DFT results

At the r2SCAN+rVV10 level, a sheet of BiSb5Se2Te7 (Cm) (1 layer) (remark: doubtful) shows an ionization energy of 5.28 eV.
According to HSE06@PBE, an isolated sheet of Zr3Se2S4 has an electron affinity of 4.70 eV.
At the vdW-DF-cx level, a neutral Te vacancy (next to 4 Zn) in CdZn5S3Te3 (P3m1) (36-atom cell, from the pure elements) (remark: doubtful: it includes the strain energy of another functional's geometry) shows a formation energy of 2.05 eV.
At the PET-OMAD-S (machine-learned potential) level, Tl2ZnICl3 (P21) shows a bulk modulus of 12 GPa.
According to PET-OMat-S (machine-learned potential), tetragonal NiCu11Co2Pt2 (I4/mmm, No. 139) has a transverse speed of sound in a polycrystal of 2.299 km/s and an elastic Debye temperature of 334.2 K.
According to PBEsol, a neutral Se interstitial in In2TeSe (P4/mmm) (32-atom cell, from the pure elements) (remark: doubtful: it includes the strain energy of another functional's geometry) has a formation energy of 0.41 eV.
According to PET-OMAD-S (machine-learned potential), orthorhombic InAlMg4B12 (Immm, No. 71) has a volume of 9.6 Å³ per atom.
According to PBE, substitutional O on the N site (next to 4 Hf and 2 Ti) in orthorhombic TiHfN (Cmmm, No. 65) (1 out of 8) has a substitution energy of -1.41 eV.